Calculations on bis(ethylcyclopentadienyl)ruthenium adsorbed on a full inhibitor layer of (tert-butyl)(dimethylamino)dimethylsilane (bound by SiMe2(tBu)(NMe2) + H* → SiC6H15* + C2H7N; 2.1 per nm²) on a-SiO2 (4.1 OH/nm²) (slab cell with a surface area of 1.45 nm²) with optB88-vdW//r²SCAN+rVV10 (remark: not checked against measurements; one patch of a glass that a learned potential made; the slab has a lower form) yield a molecular adsorption energy (negative if bound) of -1.13 eV.

Calculations on the reaction O-H* + GeCl4 → O-GeCl3* + HCl on amorphous HfO2 with 6.7 OH per nm² (1.19 nm² cell) with ωB97M-V//r²SCAN+rVV10 (remark: r2SCAN+rVV10 missed its lab check on barriers; a higher saddle may lie on the way; one patch of a glass that a learned potential made; the saddle may be that of another motion) yield an activation barrier (from the adsorbed state) of 0.57 eV and a transition-state energy (relative to the separated reactants) of -0.75 eV.

Calculations on the reaction Hf(NMe2)4 → C8H23HfN4* + H* (by C-H scission; Hf(NMe2)4 = tetrakis(dimethylamido)hafnium) at a full inhibitor layer of phenol (bound by phenol → C6H5O* + ½ H2; 2.7 per nm²) on bare W(110) slab (slab cell with a surface area of 1.48 nm²) with r²SCAN+rVV10 (remark: not checked against measurements) yield a transition-state energy (relative to the separated reactants) of -0.08 eV, an activation barrier (from the adsorbed state) of 0.95 eV and a shift of the transition-state energy by the inhibitor (inhibited less uninhibited surface, each at its best site) of 3.54 eV.

Calculations on HfCl4 adsorbed on a full inhibitor layer of aniline (bound by aniline → C6H6N* + ½ H2; 3.3 per nm²) on bare Ru(10-10) slab (slab cell with a surface area of 0.92 nm²) with r²SCAN+rVV10 (remark: r2SCAN+rVV10's magnetism here may be an artefact) yield a shortest distance from the molecule's Hf to an inhibitor's N of 2.62 Å, a height of the precursor's Hf above the undisturbed layer's top heavy atom of -0.1 Å and a net Bader charge of the adsorbed molecule of -0.05 e.

With transition-state theory on rev-vdW-DF2//r²SCAN+rVV10, we obtain for the reaction SiH3(NSi2H6) → SiH2(NSi2H6)* + H* at a full inhibitor layer of aniline (bound by aniline → C6H6N* + ½ H2; 4.5 per nm²) on clean TiN(100) surface (lateral cell area 1.78 nm², under 10 Pa of gas) (remark: not checked against measurements; its electronic state is in doubt; with estimated vibrations) a Arrhenius activation energy of the reaction from the adsorbed state (250 °C) of 1.74 eV and a log10 of the rate constant of the reaction from the adsorbed state in s⁻¹ (250 °C) of -8.3.

With transition-state theory on r²SCAN+rVV10, we obtain for the reaction Ru(EtCp)2 → C14H17Ru* + H* (by C-H scission; Ru(EtCp)2 = bis(ethylcyclopentadienyl)ruthenium) at a full inhibitor layer of imidazole (bound by imidazole → C3H3N2* + ½ H2; 6.1 per nm²), less one molecule per cell, on bare Cu(111) slab (lateral cell area 1.48 nm², under 10 Pa of gas) (remark: not checked against measurements; assumes that the H is carried off; with estimated vibrations) a log10 of the net rate per site in s⁻¹, ignoring competing reactions (150 °C) of -15.9, a log10 of the net rate per site in s⁻¹, ignoring competing reactions (250 °C) of -13.0 and a log10 of the net rate per site in s⁻¹, ignoring competing reactions (350 °C) of -11.0.